Computed values

DFT (PBEsol) predicts that hexagonal La$_2$O$_3$ in P$\bar{3}$m1, trigonal has a shear modulus (VRH average) of 43.85 GPa, an E$_{Hill}$ of 117.7 GPa, an elastic stiffness constant C$_{11}$ of 216.2 GPa, an elastic stiffness constant C$_{12}$ of 130.8 GPa and an elastic stiffness constant C$_{13}$ of 86.55 GPa.
MACE-MPA-0 (machine-learned potential) gives TiWC in P3m1 a shear modulus (VRH average) of 110.9 GPa, an E$_{Hill}$ of 291.5 GPa, an elastic stiffness constant C$_{11}$ of 450.1 GPa, an elastic stiffness constant C$_{12}$ of 182.2 GPa, an elastic stiffness constant C$_{13}$ of 152.3 GPa and an elastic stiffness constant C$_{33}$ of 487.0 GPa.